Within DFT (LDA), a bilayer of WSSe (S-W-Se from the bottom) on MoSSe (Se-Mo-S from the bottom) in AbA BaB stacking (stacking listed bottom to top, anions in uppercase, layers strained to a common in-plane lattice constant) (remark: not checked against measurements) is found to have an interlayer spacing d (between the facing atomic planes) of 2.926 Å, an electrostatic potential offset between vacuum plateaus (top minus bottom) of 22.5 mV, a wavenumber of the rigid-layer shear mode of 19.1 cm⁻¹ and a wavenumber of the rigid-layer breathing mode of 33.2 cm⁻¹. Within DD-r2SCAN, Al on La's site next to a vacancy of O in hexagonal La2O3 (P-3m1) (in its lowest form at each charge) (remark: not checked against measurements) is found to have a charge-state transition level (+2/+1) referenced to the VBM of 4.16 eV, a ∂(ε(+2/+1) − E_VBM)/∂P of 0 meV/GPa and a pressure dependence of the (+2/+1) level depth below E_C, d(E_C − E_T)/dP of 3 meV/GPa. the reaction TiOBr(g) → TiO(g) + Br(g) was studied in r2SCAN-D4//ωB97X-D3(BJ) (remark: not checked against measurements), where its bond dissociation energy D_0 equals 3.96 eV. a bilayer of α-In2Se3-type Ga2S3 (fourfold side down) in AbBcA CbBaC stacking (stacking listed bottom to top, anions in uppercase) was studied in HSE06-D3(BJ) on r2SCAN+rVV10 geometries (remark: not checked against measurements; sensitive to the layer spacing, which this method didn't relax), where its energy relative to AbBcA BaAcB stacking equals 2.03 meV per unit cell. A Zn atom (bonded to 4 O; 2.89 Å from the defect) at interstitial H (charge -1; as a hydroxyl; nearest metals Zn at 2.4 Å, Zn at 2.7 Å, In at 2.7 Å, In at 2.7 Å and In at 2.8 Å) in amorphous In-Ga-Zn oxide (In:Ga:Zn = 1:3:6) was studied in DFT-r2SCAN (remark: such values missed their lab check; a learned potential made the glass; metals trap two of the electrons, and in HSE06 such forms are almost never as stable as charge +1; includes a lasting rearrangement of the glass), where its zinc-67 quadrupolar coupling C_Q equals 33.7 MHz and its EFG tensor asymmetry equals 0.41. the Σ39 (752)[-111] symmetric tilt grain boundary in bcc Nb was studied in PBEsol + Landauer transport (remark: the same calculation in r2SCAN missed its lab check), where its RA product equals 0.558 fΩ m², its mean electron reflectance equals 51.4 % and its Landauer conductance per unit area equals 0.9203 ×10¹⁵ S/m². Within B3LYP-D4/C-PCM, the fifth transition state in the aqueous cleavage of the Si-N bond of Si(NH2)3-N(SiH3)2 (a cluster model of silicon nitride) by HF (3 further explicit waters, etchant at 1 mol/L, associative path; at this point: Si-N breaks) is found to have a length of the Si–N bond to the leaving group of 2.275 Å and an abs(ν_imag) of 55 cm⁻¹. A surface Mo atom (bonded to 10 Mo, and to S of the adsorbate; level with the adsorbate-free surface's top heavy atom; one of 3 alike) beside reacted HexSH (split into C6H13S (on Mo) and H (on Mo)) on bare Mo(110) surface (adsorption density 0.89 nm⁻²) was studied in r2SCAN+rVV10 (remark: other products may be lower), where its shortest Mo–Mo bond length equals 2.66 Å, its longest Mo–Mo bond length equals 3.28 Å and its molybdenum–sulfur bond distance to the adsorbate equals 2.40 Å. polar orthorhombic (Pca21) Hf0.5Zr0.5O2 with Sc on 6.25% of the cation sites and compensating vacancies on 1.56% of the O sites (clamped to the polar phase's (001) plane at -1% biaxial strain, in its own lowest orientation, one quasi-random Hf15Zr15Sc2O63 cell) was studied in r2SCAN+rVV10, where its effective coordination number around O equals 3.4 and its mean bond distance of O to its bonded neighbours equals 2.126 Å. gaseous MnI(CO)2 (name: dicarbonyliodomanganese) was studied in PBE0-D3(BJ)//ωB97X-D3(BJ) (remark: not checked against measurements; probably a little low, as the bonds to iodine come out too short), where its vertical electron affinity equals 1.44 eV and its vertical detachment energy (VDE) of the anion equals 2.34 eV. Within RPBE//rev-vdW-DF2, SiHI* -> SiH* + I* on PtSi(011) with Si termination, in the b < a < c setting (remark: not checked against measurements) is found to have an energy change of the surface reaction, each species adsorbed on its own of -0.40 eV. Within DFT-PBEsol, GaN, layered hexagonal, buckling suppressed by constraint, Sc dopant on 50% of cation sites (in-plane cell vectors of the wurtzite phase's (0001) plane scaled by +2% biaxial strain, one special quasi-random Ga₂₄Sc₂₄N₄₈ cell) (remark: not checked against measurements) is found to have an energy relative to the wurtzite film of 77.3 meV per formula unit.